Task: estimate the r2SCAN+rVV10 result for amorphous Si25Te50Se25 (remark: a learned potential made the glass).
Answer: density d 4.36 g/cc

Q: What does r2SCAN+rVV10 give for amorphous O-Zr (33.3 at.% Zr, balance O) (remark: a learned potential made the glass)?
A: The electronic dielectric constant is 4.81 and the static dielectric constant is 24.3.